First-principles data

Q: What does HSE06+D3 give for Ga2TeS in P63mc (+2.4% biaxial strain in the (0001) plane, other dimensions held)?
A: The computed direct gap Eg,dir is 1.467 eV, the strain energy is 10.93 meV atom⁻¹ and the average in-plane stress (tensile positive) is 2.342 GPa.

Task: estimate the rVV10 result for YAlI₄ in C2/m, monoclinic.
Answer: mean atomic volume 40.5 A^3/atom

Task: estimate the AM05 result for Hf2N2Se in P-3m1.
Answer: computed band gap Eg 0.51 eV

Task: estimate the DFT (r2SCAN) result for Y₆MoO₁₂ in R3̄, rhombohedral (+3% uniaxial deformation along [112̄0]).
Answer: minimum optical phonon frequency ω_min at the Γ point (imaginary modes negative) 96.09 cm^-1, average high-frequency dielectric constant 4.452 and n_avg (long-wavelength limit, mean over directions) 2.110

Q: What does hybrid DFT (HSE06) give for CrCu₂ScN in P4/mmm, tetragonal (remark: doubtful)?
A: The Γ-point frequency of the computational cell's topmost phonon branch is 607.7 cm^-1.

Task: estimate the hybrid DFT (HSE06) result for ordered MgS₀.₆Se₀.₄ in Cm, monoclinic (ε_biax = +1.2% in the (001) plane).
Answer: computed band gap Eg 3.86 eV

Task: estimate the DFT (LDA) result for Fe₃GeAl₂ in P4/mmm, tetragonal.
Answer: mean atomic volume 11.2 A^3/atom

Q: What does optB86b-vdW give for AgBiOSe in P4/nmm (+3% biaxial strain in the (110) plane)?
A: The computed direct gap Eg,dir is 0.300 eV.

Q: What does WC give for CaMgAg₄Se₈ in I4̄, tetragonal (remark: doubtful: it includes the strain energy of another functional's geometry)?
A: The E_f is -0.38 eV/atom.

Q: What does hybrid DFT (HSE06) give for lithium metaaluminate in I4̄2d, tetragonal (at the lattice parameters of LiGaO₂)?
A: The computed direct gap Eg,dir is 6.797 eV.

Q: What does hybrid DFT (HSE06) give for BaTiAs₂O₈ in C2/m, monoclinic?
A: The computed band gap Eg is 4.44 eV.

Task: estimate the hybrid DFT (HSE06) result for RbGaO₂ in I4̄2d, tetragonal.
Answer: crystallographic density Dx 4.727 g/cm³, mean nearest-neighbour (NN) spacing 2.105 Å, a-axis length 5.770 Å, lattice constant c 7.900 Å and mean bond length between the Ga site and its 4 nearest neighbours 1.849 Å

Q: What does optPBE-vdW give for MgAgIn in F-43m?
A: The elastic stiffness coefficient c44 is 14.27 GPa, the Hill-averaged Poisson ratio is 0.374, the polycrystalline longitudinal elastic wave velocity vl is 3.371 km s⁻¹, the polycrystalline transverse sound velocity is 1.514 km s⁻¹ and the Debye temperature ΘD from the average sound velocity is 176.8 K.

Q: What does DFT (r2SCAN) give for Mo2PtAu in Cmmm?
A: The crystallographic density Dx is 15.49 g/cm³, the mean nearest-neighbour (NN) spacing is 2.722 Å, the a-axis length is 5.444 Å, the b-axis length is 8.427 Å, the lattice constant c is 2.728 Å and the mean bond length between the Mo site and its 12 nearest neighbours is 2.812 Å.

Task: estimate the DFT (r2SCAN) result for ordered In₀.₂₅Al₀.₇₅Sb in R3m, rhombohedral.
Answer: mean atomic volume 30.8 A^3/atom

Task: estimate the DFT (r2SCAN) result for Sr₂RhAuN in P4/mmm, tetragonal.
Answer: computed band gap Eg 0.00 eV

Q: What does DFT (PBEsol) give for Sc₂HfIr₂ in P3̄m1, trigonal (+2.25% strain along the [112̄0] axis, no transverse cell relaxation) (remark: without LO-TO splitting)?
A: The top zone-centre optical mode is 249 cm^-1.

Task: estimate the HSE03 result for PdTl₂F₆ in Fm3̄m, cubic (-2.25% uniaxial deformation along [110]).
Answer: computed direct gap Eg,dir 2.682 eV

Q: What does DFT (PBEsol) give for V2MoRu in P4/mmm?
A: The mean atomic volume is 13.5 A^3/atom.

Task: estimate the DFT (r2SCAN) result for Cu3In4 in Cmmm (on the lattice of Rh3In4).
Answer: mean nearest-neighbour (NN) spacing 2.745 Å and mean bond length between the Cu site and its 12 nearest neighbours 2.896 Å

Q: What does DFT (r2SCAN) give for barium titanium oxide in Amm2, orthorhombic?
A: The longest Ba bond length in the first coordination shell is 2.978 Å.

Task: estimate the hybrid DFT (HSE06) result for MoH in P6₃/mmc, hexagonal.
Answer: computed band gap Eg 0.00 eV

Task: estimate the DFT (LDA) result for zircon-type yttrium orthovanadate.
Answer: E_f -3.33 eV/atom

Task: estimate the DFT (PBEsol) result for ZrGe₂N₄ in R3m, rhombohedral (remark: doubtful).
Answer: average high-frequency dielectric constant 9.078, average lattice thermal conductivity at 300 K 3.121 W/m·K, lattice thermal conductivity perpendicular to the c axis at 300 K 3.209 W/m·K, c-axis κ_lat at 300 K 2.943 W/m·K, mean phonon thermal conductivity κph at 300 K, excluding phonon-isotope scattering 3.135 W/m·K and n_avg (long-wavelength limit, mean over directions) 3.013